## gas-phase abstraction Ir(MeCp)(chd) + Cl → Ir(cyclo[CH2CHCHCHCHCH])(MeCp) + HCl, chd: 1,3-cyclohexadiene
ωB97X-D3(BJ) results
reacting C-H bond length in reactant 1: 1.11 angstrom
Mayer bond index for the C-H bond that reacts in the first reactant: 0.93
Hirshfeld partial charge on the Ir atom of the first reactant: 0.15 e
net atomic charge on the first reactant's reaction-site C from Hirshfeld population analysis: -0.08 e

## cubic BAs (F-43m), interstitial Ti, charge +1, 3 unpaired electrons, no free-carrier scattering, 1e20 defects/cm³
HSE06 (partly with r2SCAN force constants) + T-matrix and Boltzmann transport results
remark: the same calculation in r2SCAN missed its lab check on dopants that give free carriers; leaves out scattering by the defect's spin or reorientation
κ_L reduction at room temperature: 91 %
excess thermal resistivity at room temperature: 6.6 m K/kW

## amorphous InZnO_x (In/Zn = 1/2), Zn atom (neighbours O at 1.93, 1.94, 2.01 and 2.05 Å; nearest metal Zn at 2.85 Å; 2.39 Å from the defect) at interstitial H (charge +1; as a hydroxyl; nearest metals Zn at 2.4 Å, Zn at 2.4 Å, Zn at 2.5 Å, Zn at 2.6 Å and In at 2.8 Å)
LAK ΔSCF on r2SCAN geometries results
remark: not checked against measurements; a learned potential made the glass; without the cell's charged background, about 0.2 eV higher per unit of positive charge
Zn 2p BE shift vs. mean Zn BE of the defect-free film: 0.35 eV

## amorphous GaZnO_x (Ga/Zn = 1/1), O atom (neighbours Ga at 1.83 Å (which has 4 O), Ga at 1.92 Å (5 O), Zn at 1.93 Å (5 O)), defect-free, melt-quenched sample 1, broadened by 1 eV, energy scale aligned to the experimental peak of ZnO
r2SCAN with half a core hole results
remark: such values missed their lab check; a learned potential made the glass
photon energy at which the O K-edge absorption cross section first reaches 0.25 Mb: 532.64 eV
center of mass of the O K-edge XAS spectrum between 528 and 548 eV: 539.35 eV
oxygen K-edge absorption peak energy (1st of 4 peaks): 535.1 eV
O K-edge absorption peak energy (2nd of 4 peaks): 537.0 eV
photon energy at the 3rd of 4 O K-edge absorption maxima: 539.5 eV
energy position of peak 4 of 4 in the O K-edge X-ray absorption near-edge structure: 543.8 eV

## sphalerite ZnSe, gadolinium replacing zinc, Δμ_i = 0 for all elements, relative to the elemental phases
rev-vdW-DF2 with HSE06 band edges results
remark: the guest's 4f shell is frozen; not checked against measurements
defect formation enthalpy with the Fermi energy at midgap: -1.39 eV
energetically most favorable charge state, Fermi level halfway between VBM and CBM: 1 e

## amorphous multicomponent oxide with In, Ga and Zn cations in a mole ratio of 5:1:3, In atom (with a share of the trapped electrons; neighbours O at 2.11, 2.19, 2.20 and 2.22 Å; nearest metal In at 2.96 Å; 1.9 Å from the defect) at an O vacancy (charge 0; the missing O was bonded to 4 In; nearest metals In at 1.8 Å, In at 1.9 Å, In at 1.9 Å, In at 3.6 Å and In at 3.7 Å)
LAK on r2SCAN geometries results
remark: such values missed their lab check, which had only other elements; a learned potential made the glass
¹¹⁵In NMR quadrupolar coupling parameter C_Q: 237 MHz
electric-field-gradient (EFG) asymmetry η: 0.76

## clean cobalt (0001) surface, ordered monolayer of the carboxylic acid C13H10O2 (R-COOH → RCOO* + ½ H2, R = biphenyl-4-yl)
r2SCAN+rVV10 on rev-vdW-DF2 geometries results
remark: this kind of calculation missed its lab check
energetically most favorable coverage on a per-molecule basis (out of 3.17, 3.81 and 4.76): 4.76 molecules/nm²

## α-quartz SiO2(0001) surface with 9.7 geminal OH groups per nm², etch step (*O)2SiF2 + HCl(g) + H2O(g) → (*O)SiClF2 + *OH + H2O(g) (HCl breaking the Si-O back bond, with H2O as the proton's relay), cell area 1.44 nm²
HSE06-D3(BJ)//r2SCAN+rVV10 with a ωB97M-V cluster correction results
remark: not checked against measurements; a proton is already shared or passed in the adsorbed state
co-adsorption energy of the two reactant molecules (negative if bound): -1.04 eV

## (10-10)-oriented LaCl3 surface, reaction La* + en(g) → La(en)* (en = ethylenediamine) at a top La atom (originally bonded to 8 Cl), 1.96 nm² supercell
HSE06-D3(BJ)//r2SCAN+rVV10 results
remark: not checked against measurements
energy change on ligand uptake: -1.97 eV

## amorphous multicomponent oxide with In, Ga and Zn cations in a mole ratio of 3:1:2, O atom (bonded to 2 In and 1 Zn; to 3 In and 1 Zn without the defect; 2.45 Å from the defect) at an O vacancy (charge +2; the missing O was bonded to 3 In; nearest metals In at 2.5 Å, In at 2.6 Å, In at 3.0 Å, Zn at 3.2 Å and Zn at 3.4 Å)
r²SCAN results
remark: such values missed their lab check; a learned potential made the glass
¹⁷O NMR quadrupolar coupling parameter C_Q: 5.50 MHz
electric-field-gradient (EFG) asymmetry η: 0.31

## amorphous InGaO_x (In/Ga = 1/5), O atom (bonded to 3 Ga; 3.16 Å from the defect) at an O vacancy (charge 0; the missing O was bonded to 1 In and 2 Ga; nearest metals Ga at 1.4 Å, In at 2.0 Å, Ga at 2.7 Å, Ga at 2.9 Å and Ga at 3.3 Å)
r²SCAN results
remark: such values missed their lab check; a learned potential made the glass
¹⁷O NMR quadrupolar coupling parameter C_Q: 4.07 MHz
electric-field-gradient (EFG) asymmetry η: 0.18

## NaCl-type AlN with 8.33% Li and 8.33% Ta substitution on the cation sublattice, fully relaxed Al40Li4Ta4N48 supercell, one special quasi-random structure
r²SCAN results
remark: the same calculation in HSE06 missed its lab check
calculated band-gap energy (counting any defect levels): 1.65 eV

## initially bare GaAs(110), after adsorbing 8.9 HCl per nm², removal of one surface atom as GaCl3(g), 1.35 nm² cell
HSE06//r2SCAN+rVV10 results
remark: not checked against measurements; a rebuilt layer, which a real surface needn't reach; an upper bound
lowest removal energy found among the sites, with any ligands supplied by the surface: 0.39 eV

## P63mc ZnO containing 2.6×10²¹ cm⁻³ of As_Zn substitutional defects (6.25% of Zn sites), periodic array of neutral dopants, at the undoped r2SCAN lattice, site symmetry m
r²SCAN results
remark: not checked against measurements
lattice strain Δc/c₀ at zero stress: -0.241 %
in-plane lattice strain (⊥ c) on relaxing the cell: 0.639 %
doping-induced linear strain coefficient β (ε = βN): 1.31 Å³
calculated E_g(strained) − E_g(unstrained) for the dopant-induced lattice strain alone: -0.005 eV

## Zn at the coincidence interface of Cu(111) with Ta-terminated rock-salt TaN(111), one solute atom per 0.72 nm², matched at 13:9 surface cells, rotated by 13.9°, TaN strained by -2.3% and -2.3%
r²SCAN results
remark: not checked against measurements; an idealized interface, with no sites tried inside the TaN; the partner has distorted; the conductor would break within itself first
surface segregation energy E_seg^surf relative to substitution in bulk Cu, solute on the Cu fracture surface (negative if bound): -0.25 eV

## Ge dangling bond (backed by three O) with As in place of the Ge near the interface of GeO2 on Ge(001), 3.6 Å deep in a-GeO2, measured from interface 2
r²SCAN results
remark: one site in one model; a nearby site is lower; a lower state of another sort isn't counted; not checked against measurements
passivation reaction energy (negative if exothermic) exchanging atoms with grey As and Ge (Fermi level at mid-gap of Ge): -0.46 eV